DFT results

r2SCAN+rVV10 predicts that an α-In2Se3-type monolayer of AlInTe3 (Te-Al-Te-In-Te from the bottom) (fixed-lattice homogeneous switching, polar form whose fourfold metal lies below) (remark: not checked against measurements) has a ferroelectric switching barrier from the polar form of 165.98 meV per 5-atom cell and a switching barrier back from the reversed form of 95.02 meV per 5-atom cell.
r2SCAN predicts that a Ga atom (bonded to 4 O; 3.38 Å from the defect) at an O vacancy (charge 0; the missing O was bonded to 3 Ga; nearest metals Ga at 1.4 Å, Ga at 1.7 Å, Ga at 2.3 Å, Ga at 3.3 Å and Ga at 3.4 Å) in Ga2O3 with an amorphous structure (remark: such values missed their lab check; a learned potential made the glass; includes a lasting rearrangement of the glass; the sign means little, as η is near 1) has a ⁷¹Ga C_Q of 20.1 MHz and a quadrupolar asymmetry parameter η_Q of 0.96.
r2SCAN with HSE06 band edges gives rhenium incorporated on the aluminum sublattice (Re_Al) in magnesium aluminate spinel (Fd-3m, cubic) (dopant-favourable growth limit, (Δμ_Re, Δμ_Al) = (0, -4.72) eV with respect to the elements) (remark: an unsure finite-size correction; not checked against measurements) a formation energy in the +4 charge state with the Fermi level at the valence band maximum of -4.91 eV and a formation energy in the +3 charge state with the Fermi level at the valence band maximum of -4.79 eV.
finite-field PBEsol gives those unreacted Si-H bonds that were held in place (6 per cell) around the step Si-H* + SiMe3Cl → Si-SiMe3* + HCl on Si(100)-(2×1), with one H on each dimer atom (1.2 nm² cell) (remark: not checked against measurements; the product may have lower forms; each bond is taken as a local mode) a ΣI_IR of their stretches (after the step, E ∥ surface normal) of 70 km/mol.